{"formula": "Zn6Cr", "sg": "Fm-3m, No. 225", "xc": "r²SCAN", "orbital-resolved DOS at E_F for Cr 3d (eV⁻¹ per Cr atom)": 1.00, "orbital-resolved DOS at E_F for Zn 3d (eV⁻¹ per Zn atom)": 0.008}